Calculated properties

In–P bond cleavage in In(OH)$_2$(H$_2$O)-PH$_2$ (a cluster model of InP) by OH⁻ in aqueous solution, +4 explicit H2O, [etchant] = 1 mol/L, alternative to the lowest-barrier path, hydrolytic
functional: r²SCAN-D4/SMD//B3LYP-D4
remark: this method missed its lab check; the metal has fewer neighbors than in many solids, so may react far more easily than its film; the metal may hold too few waters; ωB97M-V's barriers on metals are below measured ones
activation free energy at 25 °C (largest rise from the reactants or any earlier minimum): 102.9 kJ/mol

the aqueous cleavage of the Si-C bond of Si(OH)F2-CH2SiH3 (a cluster model of SiC or SiCO) by water (helped by ethylenediamine), 3 further explicit waters, etchant at 1 mol/L, an alternative to the lowest path found, associative path
functional: r²SCAN-D4/SMD//B3LYP-D4
remark: this method missed its lab check
activation free energy at 25 °C (largest rise from the reactants or any earlier minimum): 121.5 kJ/mol

the aqueous cleavage of the Si-N bond of SiF3-NHSiH3 (a cluster model of silicon nitride) by F⁻, 2 further explicit waters, etchant at 1 mol/L, associative path
functional: r²SCAN-D4/SMD//B3LYP-D4
remark: this method missed its lab check; ωB97M-V's Si-N barriers are far below those from measured etch rates
activation free energy at 25 °C (largest rise from the reactants or any earlier minimum): 37.4 kJ/mol
lg(k/s⁻¹) per bond from Eyring theory at 25 °C and c(etchant) = 1 mol/L: 6.2

the aqueous cleavage of the Si-O bond of Si(OH)2F-OSiH3 (a cluster model of SiO2) by water, 1 further explicit water, in pure water, associative path
functional: ωB97M-V/SMD//B3LYP-D4
remark: this method missed its lab check
activation free energy at 25 °C (largest rise from the reactants or any earlier minimum): 80.7 kJ/mol
log10 k (Eyring, per bond, k in s⁻¹, 25 °C, pure water): -1.3

B–O bond scission via acidic hydrolysis with H$_3$O⁺(aq) in the B(OH)$_2$–OSi(OH)$_3$ cluster model of borosilicate glass, microsolvated by 6 extra waters, 1 mol/L etchant, associative route, not the most favorable path found
functional: ωB97M-V/SMD//B3LYP-D4
remark: this method missed its lab check; probably too high, as the hydronium must stay beside the bond
activation free energy at 25 °C (largest rise from the reactants or any earlier minimum): 57.1 kJ/mol

Al–N bond cleavage in Al(NH$_2$)$_2$(NH$_3$)-NHAl(NH$_2$)$_2$(NH$_3$) (a cluster model of AlN) by HF in aqueous solution, 3 additional explicit water molecules, 1 M etchant, pathway in which the metal first binds the incoming group
functional: LC-ωPBE-D3(BJ)/SMD//B3LYP-D4
remark: this method missed its lab check; the metal has fewer neighbors than in many solids, so may react far more easily than its film; the metal may hold too few waters; ωB97M-V's barriers on metals are below measured ones; forms with a further bridge, which can be much lower, were left out
activation free energy at 25 °C (largest rise from the reactants or any earlier minimum): 49.8 kJ/mol
lg(k/s⁻¹) per bond from Eyring theory at 25 °C and c(etchant) = 1 mol/L: 4.1

rupture of the B-O bond between B(OH)$_3$ and OSiH$_3$ in the monoanionic borosilicate glass cluster by HF in water, 3 extra explicit H2O, [etchant] = 1 M, dissociative mechanism
functional: ωB97M-V/C-PCM//B3LYP-D4
remark: this method missed its lab check
activation free energy at 25 °C (largest rise from the reactants or any earlier minimum): 37.9 kJ/mol
lg(k/s⁻¹) per bond from Eyring theory at 25 °C and c(etchant) = 1 mol/L: 6.2

aqueous-phase Si–N bond breaking by H$_3$PO$_4$ in silicon nitride modeled by the SiF$_3$-NHSiH$_3$ cluster, microsolvated by 2 extra waters, 1 mol/L etchant, associative route
functional: r²SCAN-D4/SMD//B3LYP-D4
remark: this method missed its lab check; rough, as its top isn't a saddle; ωB97M-V's Si-N barriers are far below those from measured etch rates
Δ‡G at 25 °C (greatest increase from the reactants or any preceding local minimum, counting those off the path): 42.5 kJ/mol
lg(k/s⁻¹) per bond from Eyring theory at 25 °C and c(etchant) = 1 mol/L: 5.4

Si–H hydrolysis step for Si(SiH$_3$)$_2$(OH)-H in water, facilitated by NH$_3$ (silicon cluster model), microsolvated by 3 extra waters, 1 mol/L etchant, associative route
functional: PBE0-D3(BJ)/SMD//B3LYP-D4
remark: this method missed its lab check; rough, as its top isn't a saddle
activation free energy at 25 °C (largest rise from the reactants or any earlier minimum): 67.1 kJ/mol
lg(k/s⁻¹) per bond from Eyring theory at 25 °C and c(etchant) = 1 mol/L: 1.0

Ge–Si bond cleavage in Ge(SiH$_3$)(OH)$_2$-SiH$_3$ (a cluster model of SiGe) by HF in aqueous solution, 2 extra explicit H2O, [etchant] = 1 M, direct, adduct-free alternative to the lowest pathway found
functional: ωB97M-V/SMD//B3LYP-D4
remark: this method missed its lab check; ωB97M-V's barriers for Ge and SiGe are far above those from measured etch rates
activation free energy at 25 °C (largest rise from the reactants or any earlier minimum): 159.9 kJ/mol

titanium silicate model compound SiF$_3$-OTi(OH)$_3$ undergoing Si–O cleavage by H$_3$PO$_4$ in aqueous medium, microsolvated by 3 extra waters, 1 mol/L etchant, associative route
functional: PBE0-D3(BJ)/SMD//B3LYP-D4
remark: this method missed its lab check; the vibrations don't confirm a saddle; the metal has fewer neighbors than in many solids, so may react far more easily than its film; the metal may hold too few waters; forms with a further bridge, which can be much lower, were left out
activation free energy at 25 °C (largest rise from the reactants or any earlier minimum): 50.8 kJ/mol
lg(k/s⁻¹) per bond from Eyring theory at 25 °C and c(etchant) = 1 mol/L: 3.9

Si–O bond cleavage in SiH$_2$(GeH$_3$)-OH (a cluster model of SiGe) by H$_3$PO$_4$ in aqueous solution, reactants plus 3 explicit H2O, etchant conc. 1 M, direct non-adduct route
functional: LC-ωPBE-D3(BJ)/SMD//B3LYP-D4
remark: this method missed its lab check
activation free energy at 25 °C (largest rise from the reactants or any earlier minimum): 64.6 kJ/mol
lg(k/s⁻¹) per bond from Eyring theory at 25 °C and c(etchant) = 1 mol/L: 1.5

the aqueous cleavage of the Si-O bond of SiF3-OSn(OH)3 (a cluster model of a silicate of Sn) by H3PO4, 3 further explicit waters, etchant at 1 mol/L, an alternative to the lowest path found, associative path
functional: LC-ωPBE-D3(BJ)/SMD//B3LYP-D4
remark: this method missed its lab check; the metal has fewer neighbors than in many solids, so may react far more easily than its film; the metal may hold too few waters; forms with a further bridge, which can be much lower, were left out
activation free energy at 25 °C (largest rise from the reactants or any earlier minimum): 51.9 kJ/mol

In–Sb oxidation by H$_2$O$_2$(aq) in InSb modeled as the InCl$_2$(H$_2$O)-SbH$_2$ cluster, with 3 more explicit water molecules and 1 mol dm⁻³ etchant, oxidation in more than one step, not the most favourable route found
functional: ωB97M-V/C-PCM//B3LYP-D4
remark: this method missed its lab check; the vibrations don't confirm a saddle; probably too high, as this functional overestimates saddles with a long O-O bond; the metal has fewer neighbors than in many solids, so may react far more easily than its film; the metal may hold too few waters; ωB97M-V's barriers on metals are below measured ones
activation free energy at 25 °C (largest rise from the reactants or any earlier minimum): 118.5 kJ/mol

Ga–As bond cleavage in Ga(OH)$_2$(H$_2$O)-AsH$_2$ (a cluster model of GaAs) by HF in aqueous solution, 6 additional explicit water molecules, 1 M etchant, pathway in which the metal first binds the incoming group
functional: ωB97M-V/SMD//B3LYP-D4
remark: this method missed its lab check; the metal has fewer neighbors than in many solids, so may react far more easily than its film; the metal may hold too few waters; ωB97M-V's barriers on metals are below measured ones
activation free energy at 25 °C (largest rise from the reactants or any earlier minimum): 74.5 kJ/mol
lg(k/s⁻¹) per bond from Eyring theory at 25 °C and c(etchant) = 1 mol/L: -0.3

the aqueous cleavage of the Hf-O bond of Hf(OH)3-OZr(OH)3 (a cluster model of doped or mixed HfO2) by HF, 3 further explicit waters, etchant at 1 mol/L, an alternative to the lowest path found, a path on which the metal first binds the new group
functional: ωB97M-V/SMD//B3LYP-D4
remark: this method missed its lab check; the metal has fewer neighbors than in many solids, so may react far more easily than its film; the metal may hold too few waters; ωB97M-V's barriers on metals are below measured ones; forms with a further bridge, which can be much lower, were left out
activation free energy at 25 °C (largest rise from the reactants or any earlier minimum): 54.7 kJ/mol

H$_3$PO$_4$-induced Si–C bond scission in Si(OSiH$_3$)$_2$(OH)–CH$_3$ (low-k OSG cluster model) in water, reactants plus 3 explicit H2O, etchant conc. 1 M, direct non-adduct route
functional: LC-ωPBE-D3(BJ)/SMD//B3LYP-D4
remark: this method missed its lab check
activation free energy at 25 °C (largest rise from the reactants or any earlier minimum): 184.9 kJ/mol
lg(k/s⁻¹) per bond from Eyring theory at 25 °C and c(etchant) = 1 mol/L: -19.6

OH⁻-induced rupture of the Si–C bond of SiF$_3$-CH$_2$CH$_2$SiH$_3$ (a molecular model of SiC or SiCO) in aqueous media, microsolvated by 3 extra waters, 1 mol/L etchant, associative route
functional: ωB97M-V/C-PCM//B3LYP-D4
remark: this method missed its lab check
activation free energy at 25 °C (largest rise from the reactants or any earlier minimum): 139.5 kJ/mol
lg(k/s⁻¹) per bond from Eyring theory at 25 °C and c(etchant) = 1 mol/L: -11.6

combined attack of HF and H$_3$O⁺ on an InF$_2$(H$_2$O)-NHIn(OH)$_2$(H$_2$O) cluster representing InN with In–N bond rupture in aqueous medium, 3 additional explicit water molecules, 1 M preassociated etchant, incoming ligand binds to the metal first
functional: ωB97M-V/SMD//B3LYP-D4
remark: this method missed its lab check; the metal has fewer neighbors than in many solids, so may react far more easily than its film; the metal may hold too few waters; ωB97M-V's barriers on metals are below measured ones; forms with a further bridge, which can be much lower, were left out
activation free energy at 25 °C (largest rise from the reactants or any earlier minimum): 84.2 kJ/mol
log10(k$_{Eyring}$/s⁻¹) per bond at 25 °C with 1 mol/L pre-associated etchant: -2.0

aqueous Ge-H scission on germanium (GeH(GeH$_3$)F-H cluster) with F⁻ as the etching species, 3 extra explicit H2O, [etchant] = 1 M, direct, adduct-free alternative to the lowest pathway found
functional: r²SCAN-D4/SMD//B3LYP-D4
remark: this method missed its lab check; ωB97M-V's barriers for Ge and SiGe are far above those from measured etch rates
activation free energy at 25 °C (largest rise from the reactants or any earlier minimum): 150.1 kJ/mol

Si–O bond breaking by H2O in the presence of assisting H$_3$PO$_4$ in aqueous solution for Si(C$_6$H$_5$)(OH)$_2$–OSiH$_3$, a cluster model of a low-k film or silane monolayer, microsolvated by 3 extra waters, 1 mol/L etchant, associative route
functional: ωB97M-V/C-PCM//B3LYP-D4
remark: this method missed its lab check
activation free energy at 25 °C (largest rise from the reactants or any earlier minimum): 91.8 kJ/mol
lg(k/s⁻¹) per bond from Eyring theory at 25 °C and c(etchant) = 1 mol/L: -3.3

hydrolysis of the V–O bond in the V$_2$O$_5$ cluster model VO(OH)$_2$-OVO(OH)$_2$ by H2O in aqueous solution, model with 3 extra explicit waters, bond hydrolysis in pure water
functional: ωB97M-V/SMD//B3LYP-D4
remark: this method missed its lab check; the metal has fewer neighbors than in many solids, so may react far more easily than its film; the metal may hold too few waters; ωB97M-V's barriers on metals are below measured ones; forms with a further bridge, which can be much lower, were left out
activation free energy at 25 °C (largest rise from the reactants or any earlier minimum): 44.9 kJ/mol
log10 k (Eyring, per bond, k in s⁻¹, 25 °C, pure water): 4.9

aqueous cleavage of the Si-Si bond of SiH-Si at a corner of a ten-atom cage cut from silicon and capped with H, as on a (111) face (a cluster model of silicon) by HF with H3O⁺, 3 additional explicit water molecules, 1 M preassociated etchant, direct pathway without adduct formation
functional: LC-ωPBE-D3(BJ)/SMD//B3LYP-D4
remark: this method missed its lab check
activation free energy at 25 °C (largest rise from the reactants or any earlier minimum): 173.0 kJ/mol
log10(k$_{Eyring}$/s⁻¹) per bond at 25 °C with 1 mol/L pre-associated etchant: -17.5

the aqueous cleavage of the Si-C bond of SiF3-CH2NH2 (a cluster model of a low-k film, as made or after a plasma) by OH⁻, 3 further explicit waters, etchant at 1 mol/L, associative path
functional: r²SCAN-D4/SMD//B3LYP-D4
remark: this method missed its lab check
activation free energy at 25 °C (largest rise from the reactants or any earlier minimum): 105.3 kJ/mol
lg(k/s⁻¹) per bond from Eyring theory at 25 °C and c(etchant) = 1 mol/L: -5.6

hydrolysis of the silicon-oxygen (Si-O) bond of the SiO$_2$ model cluster Si(OSiH$_3$)$_2$F-OSiH$_3$ in water, promoted by ethanoic acid, microsolvated by 3 extra waters, 1 mol/L etchant, associative route, not the most favorable path found
functional: ωB97M-V/C-PCM//B3LYP-D4
remark: this method missed its lab check
activation free energy at 25 °C (largest rise from the reactants or any earlier minimum): 70.8 kJ/mol

Si-O bond-breaking step in the wet etch of Si(CH$_3$)$_2$(OH)-OSi(OH)$_3$ (cluster model of an organosilicate low-k dielectric) by aqueous OH⁻ with N(CH$_3$)$_4$⁺, microsolvated by 3 additional H2O, c(preassociated etchant) = 1 mol/L, associative path
functional: LC-ωPBE-D3(BJ)/SMD//B3LYP-D4
remark: this method missed its lab check
activation free energy at 25 °C (largest rise from the reactants or any earlier minimum): 89.8 kJ/mol
log10(k$_{Eyring}$/s⁻¹) per bond at 25 °C with 1 mol/L pre-associated etchant: -2.9

Sn–N bond cleavage in SnF$_3$-NHSn(OH)$_3$ (a cluster model of an oxidized tin nitride surface) by HF$_2$⁻ in aqueous solution, 3 additional explicit water molecules, 1 M etchant, alternative to the lowest pathway found, incoming group binds to the metal first
functional: r²SCAN-D4/SMD//B3LYP-D4
remark: this method missed its lab check; the metal has fewer neighbors than in many solids, so may react far more easily than its film; the metal may hold too few waters; ωB97M-V's barriers on metals are below measured ones; forms with a further bridge, which can be much lower, were left out
activation free energy at 25 °C (largest rise from the reactants or any earlier minimum): 120.6 kJ/mol

Mo–O bond cleavage in MoO$_2$(OH)-OMoO$_2$OH (a cluster model of MoO$_3$) by HCl in aqueous solution, 3 additional explicit water molecules, 1 M preassociated etchant, incoming ligand binds to the metal first
functional: PBE0-D3(BJ)/SMD//B3LYP-D4
remark: this method missed its lab check; the metal has fewer neighbors than in many solids, so may react far more easily than its film; the metal may hold too few waters; ωB97M-V's barriers on metals are below measured ones; forms with a further bridge, which can be much lower, were left out
activation free energy at 25 °C (largest rise from the reactants or any earlier minimum): 44.4 kJ/mol
log10(k$_{Eyring}$/s⁻¹) per bond at 25 °C with 1 mol/L pre-associated etchant: 5.0

wet-etch acid hydrolysis of the Si-C bond of Si(OH)$_3$-CH$_2$F by H$_3$O⁺ in water (cluster model of a low-κ film as made or after plasma), microsolvated by 3 extra waters, 1 mol/L etchant, associative route, not the most favorable path found
functional: DLPNO-CCSD(T)/CBS//B3LYP-D4 plus ωB97M-V/SMD solvation
remark: this method missed its lab check; probably too high, as the hydronium must stay beside the bond
activation free energy at 25 °C (largest rise from the reactants or any earlier minimum): 204.4 kJ/mol

aqueous cleavage of the Si-O bond of Si(OH)3-OAs(OH)2 (a cluster model of arsenic-doped oxide) by HO2⁻ (keeping its O-O bond), microsolvated by 3 extra waters, 1 mol/L etchant, associative route
functional: PBE0-D3(BJ)/SMD//B3LYP-D4
remark: this method missed its lab check
activation free energy at 25 °C (largest rise from the reactants or any earlier minimum): 51.7 kJ/mol
lg(k/s⁻¹) per bond from Eyring theory at 25 °C and c(etchant) = 1 mol/L: 3.7

SiHF$_2$-SiH$_3$ + ClO⁻ reaction in water (Si–Si bond oxidation, silicon cluster model), with 3 more explicit water molecules and 1 mol dm⁻³ etchant, oxidation in more than one step, not the most favourable route found
functional: LC-ωPBE-D3(BJ)/SMD//B3LYP-D4
remark: this method missed its lab check; rough, as a constrained structure stands in for a saddle; only the oxidant's O transfer was searched, and its Cl transfer may be much faster
activation free energy at 25 °C (largest rise from the reactants or any earlier minimum): 52.4 kJ/mol

combined attack of HF and H$_3$O⁺ on a Hf(OH)F$_2$-OHf(OH)$_3$ cluster representing HfO$_2$ with Hf–O bond rupture in aqueous medium, pathway via initial coordination of the entering group to the metal, an alternative to the lowest one located, 3 additional explicit waters, preassembled etchant at 1 mol/L
functional: LC-ωPBE-D3(BJ)/SMD//B3LYP-D4
remark: this method missed its lab check; a structure keeps a stray imaginary mode; the metal has fewer neighbors than in many solids, so may react far more easily than its film; the metal may hold too few waters; ωB97M-V's barriers on metals are below measured ones; forms with a further bridge, which can be much lower, were left out
activation free energy at 25 °C (largest rise from the reactants or any earlier minimum): 64.1 kJ/mol